Formula; Symmetry; Theory; Result
B2 In1 O6 Sc1; R-3; r2SCAN; "mean effective mass m* of the heavier charge carrier 1.73 m_e; average effective mass m* of the heavier charge carrier relative to that of the lighter one 2.30"
Hf1 Li2 O3; C2/m; r2SCAN+rVV10; "mean effective mass m* of the heavier charge carrier 2.08 m_e; average effective mass m* of the heavier charge carrier relative to that of the lighter one 2.17"
Al2 As4 Ca3; C2/c; r2SCAN+rVV10; mean effective mass m* of the heavier charge carrier 0.93 m_e
Br2 Cs1 Ge1 I1; P212121; r2SCAN+rVV10; mean effective mass m* of the heavier charge carrier 1.91 m_e
kesterite Cu2ZnSiSe4; -; r2SCAN; mean effective mass m* of the heavier charge carrier 0.89 m_e
vacancy-ordered double perovskite Cs2HfBr6; -; r2SCAN+rVV10; "mean effective mass m* of the heavier charge carrier 1.77 m_e; average effective mass m* of the heavier charge carrier relative to that of the lighter one 1.06"
B2 Mg3 O6; R-3c; r2SCAN+rVV10; "mean effective mass m* of the heavier charge carrier 1.54 m_e; average effective mass m* of the heavier charge carrier relative to that of the lighter one 3.30"
InGa2AsP2; Imm2; r2SCAN+rVV10; mean effective mass m* of the heavier charge carrier 0.29 m_e
Na2 O2; P-62m; r2SCAN; "mean effective mass m* of the heavier charge carrier 3.54 m_e; average effective mass m* of the heavier charge carrier relative to that of the lighter one 4.78"
K2Pb2O3; I213; r2SCAN; mean effective mass m* of the heavier charge carrier 0.51 m_e
Cl2 Ga4 Te7; P2/m; r2SCAN+rVV10; mean effective mass m* of the heavier charge carrier 0.66 m_e
In1 S1; Pnnm; r2SCAN; mean effective mass m* of the heavier charge carrier 0.62 m_e
CuPt-ordered InGaP2; -; r2SCAN+rVV10; mean effective mass m* of the heavier charge carrier 0.40 m_e
Ba1 Cd2 Sb2; P-3m1; r2SCAN+rVV10; mean effective mass m* of the heavier charge carrier 0.29 m_e
gamma-InSe; R3m; r2SCAN+rVV10; mean effective mass m* of the heavier charge carrier 0.30 m_e
Ba1 Ga2 Se4; Cccm; r2SCAN+rVV10; "mean effective mass m* of the heavier charge carrier 1.00 m_e; average effective mass m* of the heavier charge carrier relative to that of the lighter one 2.62"